First-principles data

According to r2SCAN, tetragonal Ti2Ge [I4/mmm] has a net moment of 0.0 μB/atom.